Computed values

An O atom (bonded to 1 In and 2 Zn; to 2 In and 2 Zn without the defect; 2.67 Å from the defect) at interstitial H (charge -1; as H on metal; nearest metals Zn at 1.8 Å, In at 1.8 Å, In at 2.6 Å, In at 3.2 Å and Ga at 3.3 Å) in non-crystalline InGaZnO4 was studied in HSE06 on r2SCAN geometries (remark: such values missed their lab check; a learned potential made the glass; usually not the lowest form at this charge; includes a lasting rearrangement of the glass), where its ¹⁷O quadrupole coupling C_Q (eQV_zz/h) equals 4.33 MHz.